Simulation summary

Task: estimate the r2SCAN with spin–orbit coupling result for Co4Ni15Pd (P4/mmm).
Answer: magnetocrystalline anisotropy constant -1.31 MJ/m³ and E_MAE -0.093 meV per magnetic atom

Q: What does r2SCAN with spin–orbit coupling give for Ni4Cu2Zn (C2/m)?
A: The magnetocrystalline anisotropy constant is 0.19 MJ/m³, the E_MAE is 0.023 meV per magnetic atom, the magnetic anisotropy field HK is 2.2 T, the κ (magnetic hardness) is 2.21 and the theoretical limit of the magnetic energy product (BH)_max is 10 kJ/m³.

Q: What does r2SCAN with spin–orbit coupling give for Fe2RhAl4 (P2/m)?
A: The magnetocrystalline anisotropy constant is 0.12 MJ/m³ and the E_MAE is 0.038 meV per magnetic atom.

Q: What does r2SCAN with spin–orbit coupling give for TlCrTiCl6 (C2/c)?
A: The magnetocrystalline anisotropy constant is 0.22 MJ/m³, the E_MAE is 0.17 meV per magnetic atom, the magnetic anisotropy field HK is 2.3 T, the κ (magnetic hardness) is 2.23 and the theoretical limit of the magnetic energy product (BH)_max is 11 kJ/m³.

Task: estimate the r2SCAN with spin–orbit coupling result for Mn2Fe3Ge (I41/amd).
Answer: magnetocrystalline anisotropy constant -0.0048 MJ/m³ and E_MAE -0.0004 meV per magnetic atom

Q: What does r2SCAN with spin–orbit coupling give for V2MnRh3 (Cmmm)?
A: The magnetocrystalline anisotropy constant is 0.54 MJ/m³ and the E_MAE is 0.092 meV per magnetic atom.

Q: What does r2SCAN with spin–orbit coupling give for MnIrSe4 (P2/m)?
A: The magnetocrystalline anisotropy constant is 0.23 MJ/m³ and the E_MAE is 0.17 meV per magnetic atom.

Q: What does r2SCAN with spin–orbit coupling give for La6MnBi2 (P-62m)?
A: The magnetocrystalline anisotropy constant is 0.24 MJ/m³ and the E_MAE is 0.45 meV per magnetic atom.

Task: estimate the r2SCAN with spin–orbit coupling result for TiNbVMo (F-43m).
Answer: magnetocrystalline anisotropy constant 0.063 MJ/m³ and E_MAE 0.026 meV per magnetic atom

Q: What does r2SCAN with spin–orbit coupling give for Ni6AlGe (P4/mmm)?
A: The magnetocrystalline anisotropy constant is 0.063 MJ/m³ and the E_MAE is 0.0057 meV per magnetic atom.

Task: estimate the r2SCAN with spin–orbit coupling result for YNi6Pd6 (Immm).
Answer: magnetocrystalline anisotropy constant 0.88 MJ/m³, E_MAE 0.16 meV per magnetic atom, magnetic anisotropy field HK 5.8 T, κ (magnetic hardness) 2.74 and theoretical limit of the magnetic energy product (BH)_max 29 kJ/m³

Q: What does r2SCAN with spin–orbit coupling give for Ti2VPd (P4/mmm)?
A: The magnetocrystalline anisotropy constant is 0.096 MJ/m³ and the E_MAE is 0.037 meV per magnetic atom.

Q: What does r2SCAN with spin–orbit coupling give for La2NiN3 (Immm)?
A: The magnetocrystalline anisotropy constant is 0.11 MJ/m³ and the E_MAE is 0.063 meV per magnetic atom.

Q: What does r2SCAN with spin–orbit coupling give for Ti4Mn3Cu (P4/mmm)?
A: The magnetocrystalline anisotropy constant is -0.062 MJ/m³ and the E_MAE is -0.014 meV per magnetic atom.

Q: What does r2SCAN with spin–orbit coupling give for orthorhombic cobalt monophosphide?
A: The magnetocrystalline anisotropy constant is 0.015 MJ/m³ and the E_MAE is 0.0022 meV per magnetic atom.

Task: estimate the r2SCAN with spin–orbit coupling result for FePt2Au (R-3m).
Answer: magnetocrystalline anisotropy constant -0.21 MJ/m³ and E_MAE -0.081 meV per magnetic atom